DFT results

Q: What does r2SCAN give for BaBiS2F in P4/nmm (remark: doubtful: it includes the strain energy of another functional's geometry)?
A: The E_f is -2.0 eV per atom.

Q: What does r²SCAN+rVV10 give for WTiO5 in No. 6 (remark: doubtful: it includes the strain energy of another functional's geometry)?
A: The E_f is -2.7 eV per atom.

Q: What does r2SCAN give for Si8C7Ge in Pm (remark: doubtful: it includes the strain energy of another functional's geometry)?
A: The E_f is -0.1 eV per atom.

Q: What does r2SCAN give for Hf2CaSrO6 in No. 123?
A: The E_f is -3.5 eV per atom.

Task: estimate the PET-OMat-S (machine-learned potential) result for MnS2 in Pa-3 (remark: doubtful: it includes the strain energy of another functional's geometry).
Answer: E_f -0.5 eV per atom
In the lab, MnS2 (hauerite, Pa-3) shows a formation enthalpy of -223.8 kJ/mol (298 K).

Task: estimate the PBE result for NiPtRu2 in No. 156.
Answer: E_f 0.0 eV per atom

Task: estimate the LAK result for Zr3HfC4 in No. 221 (remark: doubtful: it includes the strain energy of another functional's geometry).
Answer: E_f -1.0 eV per atom

Task: estimate the PBE result for HfSiN2O in No. 8.
Answer: E_f -1.8 eV per atom

Task: estimate the MACE-MPA-0 (machine-learned potential) result for FeNi in No. 221.
Answer: E_f 0.1 eV per atom

Task: estimate the PBEsol result for Al3RhRu4Ti2 in No. 99.
Answer: E_f -0.8 eV per atom

Task: estimate the PET-MAD-S 1.6 (machine-learned potential) result for Nb3Ta2ZrN6 in No. 8.
Answer: E_f -1.4 eV per atom

Q: What does r2SCAN give for orthorhombic MgGeN2 in Pna21?
A: The E_f is -0.7 eV per atom.

Q: What does LDA give for Ta3Mg2Ba3Sb10 in No. 38 (remark: doubtful: it includes the strain energy of another functional's geometry)?
A: The E_f is -0.1 eV per atom.

Task: estimate the PBE result for VSiC2 in No. 156.
Answer: E_f 0.0 eV per atom

Q: What does r²SCAN+D3(BJ) give for Hg3Zn2Se2Te3 in R3m (remark: doubtful: it includes the strain energy of another functional's geometry)?
A: The E_f is -0.3 eV per atom.

Q: What does PBE give for Sr5Mo5Si6 in Cm (remark: doubtful: it includes the strain energy of another functional's geometry)?
A: The E_f is 0.1 eV per atom.